[r2SCAN meta-GGA] Ca1 Nb1 O7 Si2 (C2, monoclinic), neutral O self-interstitial, 33-atom cell: largest atomic shift in the host crystal = 0.533 angstrom
[r2SCAN meta-GGA] Co1 Mn4 Ti5 (P4/mmm, tetragonal), neutral Co vacancy, 40-atom cell (remark: doubtful: two programs disagree under PBEsol): average DOS within approximately ±0.4 eV of the Fermi level = 0.847 states/eV per atom, net spin magnetization integrated over the cell = 11.18 Bohr magnetons, largest on-site spin moment = 2.249 Bohr magnetons
[DFT (PBEsol)] Ba2MnZn2As2O2 (I4/mmm), neutral Ba-on-Mn antisite, 36-atom cell (remark: doubtful): largest on-site spin moment = 3.549 Bohr magnetons
[HSE06 hybrid DFT] Br2 Li4 O1 (I4/mmm, tetragonal), Pt-on-Li substitution (10-fold site), 1 in 36: calculated largest Eg near the Fermi energy = 2.820 eV, calculated energy separation between the highest filled and lowest empty states = 1.809 eV, net spin magnetization integrated over the cell = 1 Bohr magnetons, largest on-site spin moment = 0.562 Bohr magnetons
[r2SCAN meta-GGA] purple plague (AuAl2), Ge-on-Al substitution, 1 in 16: average DOS within approximately ±0.4 eV of the Fermi level = 0.267 states/eV per atom
[DFT (PBEsol)] Co5Pt6Cu, (010) film, about 11 Å thick ({110} on the underlying tetragonal axes), with Fe for the outermost Co: net spin moment = 1.17 μB/atom
[DFT (PBEsol)] Bi1 Te4 Tl5, (110) film, about 9 Å thick (on the ordered crystal's own axes), with In for the outermost Tl: valence band maximum below the vacuum level = 4.48 eV
[AM05] F10 Ga2 Ge1 Pb1 (C2, monoclinic): me* = 0.62 mₑ
[r2SCAN+D3(BJ)-ATM] ordered Rb0.6Li0.4I (Immm, orthorhombic), (010) surface plane, 12.2 Å film: conduction band minimum below the vacuum level = 1.54 eV
[r2SCAN meta-GGA] Rh3 W1 (P6_3/mmc, hexagonal), Cd-on-Rh substitution, 1 in 18: average DOS within approximately ±0.4 eV of the Fermi level = 0.669 states/eV per atom
[r2SCAN meta-GGA] Ru3Ir (Imm2): cell volume per atom = 13.7 Å³/atom
[BLYP] MgSn2 (C2/m), (100) surface, 9.5 Å film (remark: doubtful: it includes the strain energy of another functional's geometry): surface formation energy = 0.15 J/m2
[r2SCAN+D3(BJ)-ATM] CdGa2HfO6 (P-3m1): cell volume per atom = 11.7 Å³/atom
[optB88-vdW] Y3PdCu2 (P4/mmm): average DOS within approximately ±0.4 eV of the Fermi level = 0.753 states/eV per atom
[HSE06 hybrid DFT] B2 Fe4 Nb1, (100) film, about 8 Å thick (on the ordered crystal's own axes), with Os for the outermost Fe (remark: doubtful: the cells may be in different spin or electronic states, so their differences needn't come from the stated change): vacuum work function = 5.13 eV
[r2SCAN meta-GGA] Ag1 Ba1 F5 (P-1, triclinic), (001) surface plane, 7.6 Å film: surface formation energy = 0.22 J/m2
[r2SCAN meta-GGA] TiSiO4 (titanium orthosilicate) (F-43m, cubic), neutral interstitial H, 24-atom cell: net spin magnetization integrated over the cell = 1 Bohr magnetons
[r2SCAN+D3(BJ)-ATM] Ge4 Ti3 Zr2 (P2_1/c, monoclinic), (010) surface plane, 13.8 Å film: average DOS within approximately ±0.2 eV of the Fermi level = 0.693 states/eV per atom
[HSE06 hybrid DFT] Cu1 Ir1 S2 (C2/m, monoclinic): calculated direct band gap = 1.802 eV
[r2SCAN meta-GGA] Mo1 N1 Ta1 (R3m, rhombohedral), (11-20) surface plane, 4.4 Å film: surface formation energy = 2.70 J/m2
[r2SCAN+rVV10] Mo3 Se1 Te7 V1 (P3m1, trigonal), Bi-on-Te substitution (site 6 of 7), 1 in 21: energy of substitution = 1.23 eV
[HSE06 hybrid DFT] Mn1 Sn2 Zr6 (P-62m, hexagonal), neutral Zr antisite on the Sn site, 27-atom cell, from the pure elements (remark: doubtful: it includes the strain energy of another functional's geometry): E_form = 2.05 eV
[r2SCAN+rVV10] S8 Sn3 Ta1 (P2/m, monoclinic), neutral S vacancy (site 2 of 4), 24-atom cell: average DOS within approximately ±0.4 eV of the Fermi level = 0.178 states/eV per atom
[r2SCAN+D3(BJ)] Bi1 Sb1 Te3 (P2_1/m, monoclinic), sheet, 1 layer: cleavage energy Ecl = 0.32 J/m2